DFT results

4H-silicon carbide, pair made of a Sc-on-Si substitution and interstitial O, 4H polytype, charge +1, spin 1, on the quasi-cubic site of Si, about C1 symmetry, nucleus: Sc with 1 O at 2.03 Å and 5 C at 2.08 to 2.63 Å, part of the defect, 2.48 Å from the atom with the most spin / PBEsol on HSE06 geometries (remark: not checked against measurements; the ground state is unsure) / scandium-45 quadrupole coupling constant (QCC) 29.9 MHz